Computed values

Crystal  Symmetry  Method  Remark  Highest optical phonon frequency at Γ [cm⁻¹]
Ni3HgC  Pm-3m  PET-OMat-S (machine-learned potential)  without LO-TO splitting  478